Computed values

At the optB88-vdW//rev-vdW-DF2 level, the reaction CH2NCH2* + O* → CH2NCH* + OH* on Cu(111) (remark: not checked against measurements) shows a reaction energy (each species adsorbed separately) of 0.08 eV.
According to RPBE//rev-vdW-DF2, COOH* dissociation to CO2* + H* at the (321) surface of molybdenum (remark: not checked against measurements) has a reaction energy (each species adsorbed separately) of -0.97 eV.
At the rev-vdW-DF2 level, O loss from CH3NC(CH3)(O)NCH3* to give Me-amd* + O* on the Ir(111) facet (Me-amd: N,N'-dimethylacetamidinate) (remark: not checked against measurements) shows a reaction energy (each species adsorbed separately) of -0.91 eV.
At the HSE06-D3(BJ)//r2SCAN+rVV10 level, the reaction N-H* + RuCp2 → N-Ru(C5H5)* + CpH (RuCp2 = bis(cyclopentadienyl)ruthenium) on AlN(0001), with NH2 on three in four of the top Al atoms and NH3 on the rest (1.00 nm² cell) (remark: not checked against measurements; the polar slab has an unscreened field) shows a reaction energy (from the separated reactants to the separated products) of 1.10 eV.
According to rev-vdW-DF2, TiCl4* + AlH3* -> AlH3Cl* + TiCl3* on γ-TiAl(110) with Al termination (remark: this method puts whole depositions too far uphill; a bond is so stretched that an adsorbate may be little more than its pieces) has a reaction energy (each species adsorbed separately) of -0.12 eV.
At the r2SCAN+rVV10//rev-vdW-DF2 level, the CoAl(110) surface reaction AlH(N(CH3)2) → Al(N(CH3)2) + H (Al/Co termination, all species adsorbed) (remark: this method puts whole depositions too far uphill; the slab's lower magnetic state isn't used) shows a reaction energy (each species adsorbed separately) of -0.10 eV.
At the HSE06-D3(BJ)//r2SCAN+rVV10 level, the reaction O-H* + Ru(C6H6)(chd) → O-Ru(C6H6)(chd·H)* (Ru(C6H6)(chd) = (benzene)(1,3-cyclohexadiene)ruthenium) at a full inhibitor layer of acetic acid (bound by AcOH + OH* → C2H3O2* + H2O; 3.4 per nm²), less one molecule per cell, on a-SiO2 with a surface OH coverage of 4.1 per nm² (lateral cell area: 1.45 nm²) (remark: not checked against measurements; a spectator ligand has slipped on or left its metal; one patch of a glass that a learned potential made; the slab has a lower form) shows a reaction energy (from the separated reactants to the adsorbed products) of 0.40 eV.
According to RPBE//rev-vdW-DF2, the reaction RuO(Cp)* → RuO* + (Cp)* on Ru(0001) (remark: this method puts whole depositions too far uphill) has a reaction energy (each species adsorbed separately) of 0.09 eV.